zinc-blende InP (F-43m), Au on In's site, net spin 1 μB at charge -1 and 0 μB at charge -2 by DD-r²SCAN (remark: such barriers missed their lab check, and real ones can be far lower) => classical e⁻ capture barrier (CCD curve crossing, q_initial = -1) 0.35 eV, Marcus barrier height for electron trapping at the defect with charge -1 0.36 eV, Marcus activation energy for hole capture by the defect in charge state -2 1.04 eV
β-Ga2O3 (C2/m), vacancy on the oxygen sublattice, O site, CN = 4 (Ga), d_avg = 2.01 Å, M = 0 μB (q = +2), 1 μB (q = +1), metastable at q = +1 by DD-r²SCAN (remark: one charge is never the lowest (negative U); from an extrapolated curve; such barriers missed their lab check, and real ones can be far lower) => classical e⁻ capture barrier (CCD curve crossing, q_initial = +2) 0.01 eV, Marcus barrier height for electron trapping at the defect with charge +2 0.02 eV
diamond cubic Si (Fd-3m), substitutional nickel, net magnetization 1 μB (q = +1), 0 μB (q = 0) by HISS (remark: the spin is unsure; a lower electronic state was found; the carrier changes its orbital on the way; from an extrapolated curve; such barriers missed their lab check, and real ones can be far lower) => classical hole capture barrier at charge 0 from the configuration coordinate diagram 0.00 eV
diamond-cubic Ge (Fd-3m), substitutional niobium, net magnetization 1 μB (q = 0), 2 μB (q = -1) by HISS (remark: from an extrapolated curve; such barriers missed their lab check, and real ones can be far lower) => classical hole capture barrier at charge -1 from the configuration coordinate diagram 0.43 eV
alpha-quartz SiO2 (P3221), interstitial O, net spin 0 μB at charge 0 and 1 μB at charge -1 by HISS (remark: a lower electronic state was found; one vibration describes it poorly; from an extrapolated curve; such barriers missed their lab check, and real ones can be far lower) => classical e⁻ capture barrier (CCD curve crossing, q_initial = 0) 0.29 eV, Marcus barrier height for electron trapping at the defect with charge 0 0.09 eV, Marcus activation energy for hole capture by the defect in charge state -1 0.01 eV
monoclinic HfO2, iridium substitutional on hafnium, spin-polarized, total moment 1 μB at charge state -4 and 0 μB at charge state -5, not the lowest-energy structure but a metastable one at charge state -5 by r²SCAN (remark: one charge is never the lowest (negative U); an unsure charge correction; the host also self-traps holes; from an extrapolated curve; such barriers missed their lab check, and real ones can be far lower) => classical hole capture barrier at charge -5 from the configuration coordinate diagram 2.44 eV
2H-AlN, zinc substitutional on aluminum, net magnetization 2 μB (q = +1), 1 μB (q = 0) by HISS (remark: such barriers missed their lab check, and real ones can be far lower) => classical hole capture barrier at charge 0 from the configuration coordinate diagram 0.03 eV, Marcus activation energy for hole capture by the defect in charge state 0 0.04 eV
InGaZnO4 (P2/m), nitrogen substitutional on oxygen, cations ordered, O site, first shell of 2 Ga + 2 Zn with mean distance 1.99 Å, m_tot = 2 μB at q = +1 and 1 μB at q = 0, metastable (not lowest-energy) state at q = 0 by DD-r²SCAN (remark: one charge is never the lowest (negative U); such barriers missed their lab check, and real ones can be far lower) => classical e⁻ capture barrier (CCD curve crossing, q_initial = +1) 0.65 eV, Marcus barrier height for electron trapping at the defect with charge +1 0.90 eV, classical hole capture barrier at charge 0 from the configuration coordinate diagram 0.11 eV, Marcus activation energy for hole capture by the defect in charge state 0 0.06 eV